DFT results

Ca2PdAu3Al4 (space group P-4m2) | r²SCAN (remark: metallic, and in good metals electrons carry most of the heat) | B/G ratio 3.79 | longitudinal acoustic velocity 4.02 km/s | v_t 1.78 km/s | average speed of sound 2.00 km/s | θ_D 221 K | κ_ph,min 0.58 W/m-K
Ti4PdAl (space group P4/mmm) | r²SCAN (remark: metallic, and in good metals electrons carry most of the heat) | B/G ratio 2.30 | longitudinal acoustic velocity 6.20 km/s | v_t 3.25 km/s | average speed of sound 3.64 km/s | θ_D 428 K | κ_ph,min 1.1 W/m-K
TiPdCu (space group I4mm) | r²SCAN (remark: metallic, and in good metals electrons carry most of the heat) | B/G ratio 3.05 | longitudinal acoustic velocity 5.38 km/s | v_t 2.57 km/s | average speed of sound 2.89 km/s | θ_D 355 K | κ_ph,min 1.0 W/m-K
Cu3GaCr8Se16 (space group R3m) | r²SCAN (remark: metallic, and in good metals electrons carry most of the heat) | B/G ratio 2.51 | longitudinal acoustic velocity 4.63 km/s | v_t 2.37 km/s | average speed of sound 2.65 km/s | θ_D 289 K | κ_ph,min 0.70 W/m-K
low-pressure Mg3BN3 | r²SCAN | B/G ratio 2.61 | longitudinal acoustic velocity 8.23 km/s | v_t 4.15 km/s | average speed of sound 4.65 km/s | θ_D 598 K | κ_ph,min 1.7 W/m-K
Mn4ZnGaC2 (space group P-6m2) | r²SCAN (remark: metallic, and in good metals electrons carry most of the heat) | B/G ratio 1.46 | longitudinal acoustic velocity 6.44 km/s | v_t 3.86 km/s | average speed of sound 4.27 km/s | θ_D 564 K | κ_ph,min 1.6 W/m-K
LaYAg4 (space group Cmmm) | r²SCAN (remark: metallic, and in good metals electrons carry most of the heat) | B/G ratio 3.28 | longitudinal acoustic velocity 3.56 km/s | v_t 1.66 km/s | average speed of sound 1.87 km/s | θ_D 196 K | κ_ph,min 0.48 W/m-K
AgS2 (space group Pa-3) | r²SCAN (remark: metallic, and in good metals electrons carry most of the heat) | B/G ratio 3.06 | longitudinal acoustic velocity 4.41 km/s | v_t 2.10 km/s | average speed of sound 2.37 km/s | θ_D 260 K | κ_ph,min 0.65 W/m-K